Simulation summary

formula	space group	system	theory	remark	result
Pb2CrReO6	Fm-3m	-	AM05	doubtful	N(E) within ~0.2 eV of EF 0.236 states/eV per atom; electron spin polarization in an energy window around EF -96.78 %; largest single-site spin moment (m_max) 2.262 μB
V3B4	Immm	at 6 GPa	DFT-LDA	-	N(E) within ~0.2 eV of EF 0.407 states/eV per atom
SrRu2Ge2	I4/mmm	-	HSE06 hybrid DFT	-	N(E) within ~0.2 eV of EF 0.259 states/eV per atom
ordered Hf0.5Zr0.5C	P4/mmm	-	PET-MAD-S 1.6 (machine-learned potential)	-	formation energy per atom -1.09 eV/atom
Cr5Al	C2/m	-	DFT (PBEsol)	-	Debye temperature from elastic constants 604.8 K
ScSiTe3	R-3	-	SevenNet-0+D3(BJ) (machine-learned potential)	-	G_VRH 11.32 GPa; VRH Young's modulus 30.27 GPa; C11 60.29 GPa; C12 24.60 GPa; C13 19.46 GPa; C33 39.20 GPa
BaLaAlO4	I4mm	in the BaLaFeO4 lattice	r2SCAN meta-GGA	-	average nearest-neighbour interatomic distance 2.128 Å; mean bond length between the Al site and its 5 nearest neighbours 1.935 Å
WO3	Pm-3m	+1.5% shear strain between [110] and [001]	PET-OMat-S (machine-learned potential)	-	strain energy Es 0.692 meV/atom; tangential stress 1.027 GPa
Pd2AgCu2In	P-6m2	at 16 GPa	HSE12s	-	N(E) within ~0.2 eV of EF 0.239 states/eV per atom
Hf2N2Se	P63/mmc	under biaxial strain of -1.6% in the (0001) plane	mBJ	-	calculated min. direct gap 2.808 eV
Ba3SSe2	Immm	-	DFT (PBEsol)	doubtful	electron effective mass m* 0.41 mₑ
SnCdSeTe	P63mc	on the lattice of SnZnSeTe	HSE06 hybrid DFT	-	calculated min. direct gap 1.152 eV; direction-averaged hole mass mh (harmonic mean) 0.339 mₑ
AgCu2BiSe4	I-42m	-	r2SCAN meta-GGA	-	calculated energy gap 0.00 eV
C2H6N4Se2	P21/c	+1% biaxial strain in the (001) plane	r2SCAN meta-GGA	-	electron effective mass m* 3.18 mₑ
IrAg7	Fm-3m	at 9 GPa	r2SCAN meta-GGA	-	average volume per atom 15.8 Å³/atom
Fe4IrCoSi2	P-4m2	-	DFT (PBEsol)	-	magnetic moment 1.19 μ_B/atom